| Formula | Symmetry | Case | Theory | Remark | Result |
|---|---|---|---|---|---|
| MnCo2Pd3Ni6 | Pm | - | PET-OMat-S (machine-learned potential) | - | shear modulus (Hill average) 75.40 GPa; Young's modulus (Hill average) 197.0 GPa; highest zone-centre vibration of the computed cell 262.0 cm⁻¹ |
| cubic diamond (C) | - | (1 1 0) surface plane, 18.9 Å film, hydrogen-capped | HSE06@PBE | - | ionization energy 3.49 eV |
| MgCd2ZnTe3Se | #1 | - | PBEsol | - | mean electron effective mass 0.09 m_e |
| MgCd2S2Se(11-20) slab | #156 | 8.4 Å film | PBEsol+D3 | - | ionization energy 6.05 eV |
| BiSb(11-20) slab | #160 | 13.3 Å film | PBEsol | - | mean distance to the nearest neighbour 2.983 Å; distance between the film's outermost nuclei 11.53 Å; shortest distance between two atoms 2.975 Å |
| PdNiSi2(0 1 0) slab | #26 | 5.8 Å film | PBEsol | - | work function 4.34 eV |
| BiSbN2F2 | #15 | ultrathin sheet, 1 layer | LDA | - | ionization energy 6.75 eV |
| InGaAsP | P3m1 | (11-20) surface, 6.2 Å film | r2SCAN+D4 | - | ionization energy 5.62 eV |
| SnSi3CGe3(0 1 0) slab | #8 | 7.7 Å film | PBEsol | - | mean distance to the nearest neighbour 2.160 Å; distance between the film's outermost nuclei 6.960 Å; shortest distance between two atoms 1.790 Å |
| CoPtAuCu | Pmm2 | (110) surface, 8.9 Å film | PBEsol | - | net magnetic moment 0.57 μB/atom |
| ordered ZnSe0.8Te0.2(1 0 0) slab | #119 | 8.1 Å film | PBEsol | - | ionization energy 5.35 eV |
| MgLaAuAl | F-43m | - | PBE | without LO-TO splitting | highest zone-center phonon frequency 216 cm-1 |